Task: estimate the r²SCAN ΔSCF result for the vacancy-sulfur pair (VGa–SAs) in gallium monoarsenide (GaAs) (charge -2, atom: S with 3 Ga at 2.37 Å, part of the defect) (remark: such values missed their lab check, which had only other elements; one k-point can split like atoms by about 0.3 eV).
Answer: core-level S 2p binding-energy shift (relative to S on As's site at charge +1) -1.22 eV, initial-state part of the S 2p shift (relative to S on As's site at charge +1) -1.37 eV and final-state (screening) part of the S 2p shift (relative to S on As's site at charge +1) 0.15 eV

Q: What does PBEsol ΔSCF on r²SCAN geometries give for the sulfur-germanium pair (SN–GeAl) in aluminium nitride (AlN) (charge 0, atom: S with 3 Al at 2.22 to 2.25 Å and 1 Ge at 2.49 Å, part of the defect) (remark: such values missed their lab check, which had only other elements)?
A: The core-level S 2p binding-energy shift (relative to S on N's site at charge +1) is -0.73 eV.

Q: What does PBEsol ΔSCF on r²SCAN geometries give for the sulfur-sulfur pair (SC–SC) in cubic carbon (C) in Fd-3m (charge +2, atom: S with 3 C at 1.67 to 1.68 Å and 1 S at 2.22 Å, part of the defect) (remark: such values missed their lab check, which had only other elements; one k-point can split like atoms by about 0.3 eV)?
A: The core-level S 2p binding-energy shift (relative to S on C's site at charge +2) is -2.32 eV.